Computed values

r2SCAN+SOC run on BaMgLa2O5 (Immm), Sr substituting for Ba, 1/5 substitution finished: ΔE_sub = 0.35 eV
PET-OMat-S (machine-learned potential) run on wurtzite aluminum nitride, Pt substituting for Al, 1/36 substitution finished: ΔE_sub = 7.69 eV
PBEsol run on InAl4Te7 (Pmn21), Pb substituting for Al (site 2 of 2), 1/16 substitution finished: ΔE_sub = 0.45 eV
HSE06 run on Nb8AsP7 (Amm2), Se substituting for P (site 4 of 5), 1/14 substitution (remark: doubtful: it includes the strain energy of another functional's geometry) finished: ΔE_sub = 0.63 eV
optB86b-vdW run on B2 RuAl (Pm-3m), Co substituting for Ru, 1 in 16 (remark: doubtful: it includes the strain energy of another functional's geometry) finished: ΔE_sub = 0.06 eV
PET-OMat-S (machine-learned potential) run on Ta2VRh (P42/mmc), Sc substituting for Ta, 1/16 substitution finished: ΔE_sub = 0.50 eV
HSE06 run on Ca3Pt6PdB2 (C2/m), Cu substituting for Pt, 1/18 substitution finished: ΔE_sub = 1.22 eV
rVV10 run on GeSb3Se6 (P1), Cl substituting for Se (next to 1 Ge and 1 Sb), 1 in 18 (remark: doubtful: the cells may differ in a second way, such as a distortion that only some of them made, so their differences needn't come from the stated change) finished: ΔE_sub = -1.41 eV
r²SCAN run on NbRu2Al (Fm-3m), Fe substituting for Ru, 1 in 16 finished: ΔE_sub = 1.25 eV
PBEsol run on B1 cadmium sulphide, Gd substituting for Cd, 1/16 substitution (remark: doubtful) finished: ΔE_sub = -3.69 eV
MACE-MPA-0 (machine-learned potential) run on Tl2Pt2O7 (Fd-3m), In substituting for Tl, 1 in 8 finished: ΔE_sub = -2.14 eV
r²SCAN run on Ru2PtNiAl4 (P4mm), In substituting for Ru (14-fold site), 1/8 substitution finished: ΔE_sub = 1.82 eV